In1 N1 S1 Zn1 (Pmn2₁) / r2SCAN+rVV10 / bulk modulus B 109 GPa
Ba1 Bi2 Zn1 (I4/mmm) / r2SCAN meta-GGA / bulk modulus B 36 GPa
Ca1 Cd1 O2 (Fd3̄m) / r2SCAN meta-GGA / bulk modulus B 131 GPa
MgGaTiN3 (Cc) / r2SCAN meta-GGA / bulk modulus B 162 GPa
Pt3S2 (R-3m) / r2SCAN+rVV10 / bulk modulus B 41 GPa
KHf2SbS6 (C2/m) / r2SCAN+rVV10 / bulk modulus B 29 GPa
Hf3Ru3SiAs2 (P-62m) / r2SCAN meta-GGA / bulk modulus B 213 GPa
Au1 In7 Pt3 Sn1 (R3m) / r2SCAN+rVV10 / bulk modulus B 105 GPa